Calculated properties

compound & space group & case & functional & remark & result \\
\hline
HfPtPdZn & I-4m2 & - & r2SCAN & - & formation energy -0.85 eV/atom \\
RbLaS2 & R3m & - & r2SCAN & without LO-TO splitting & highest zone-center phonon 245 cm-1 \\
CrGaMn$_{2}$ & Fm$\bar{3}$m, cubic & +1.2% (001) biaxial strain & PBEsol & doubtful & volume 11.5 Å³/atom \\
AgLi2LaP2 & P-3m1 & +3% uniaxial strain along [0001] & r2SCAN & - & energy relative to the unstrained cell 5.777 meV/atom; uniaxial stress, positive in tension 3.337 GPa \\
Al$_{3}$AsPSb & C222, orthorhombic & ε_[010] = -2%, uniaxial & B3PW91 & - & calculated smallest direct gap 2.227 eV \\
La$_{4}$Se$_{3}$Sn & I4/mmm, tetragonal & ε_[100] = +0.8%, uniaxial & PBEsol & - & density of states within about 0.2 eV of the Fermi level 0.457 states/eV per atom; energy relative to the unstrained cell 0.934 meV/atom; uniaxial stress, positive in tension 1.242 GPa \\
ordered Mg$_{0.2}$Zn$_{0.8}$O & I4/mmm, tetragonal & - & PET-OMAD-S (machine-learned potential) & - & mean lattice thermal conductivity at 300 K 6.590 W/(m K); lattice thermal conductivity across the c axis at 300 K 7.312 W/(m K); mean lattice thermal conductivity at 300 K with a single isotope of each element 6.653 W/(m K) \\
CCa$_{2}$Ge$_{2}$Os$_{2}$ & C2/m, monoclinic & - & PET-OMat-S (machine-learned potential) & - & volume 18.4 Å³/atom \\
BiI$_{6}$Li$_{2}$Na & R3, rhombohedral & - & AM05 & - & formation energy -0.97 eV/atom \\
BaLa3Al8 & P3m1 & - & HSEsol & - & density of states within about 0.4 eV of the Fermi level 0.511 states/eV per atom \\
YScP2 & R-3m & - & rSCAN & doubtful: it includes the strain energy of another functional's geometry & formation energy -1.78 eV/atom \\
At$_{3}$In & C2/m, monoclinic & - & r²SCAN+D3(BJ) & - & mean distance from In to its 6 nearest neighbours 3.030 Å \\